Simulation summary

| formula | case | method | TS bond length of the Si–N bond that is cleaved [Å] | lower bound on ν_imag at the transition state [1/cm] |
|---|---|---|---|---|
| W(110), with half a layer of O in threefold hollows (2×1) | reaction SiH3(NiPr2) → SiH3* + NiPr2* (dissociative adsorption), 1.13 nm² cell | r²SCAN+rVV10 | 2.35 | 93 |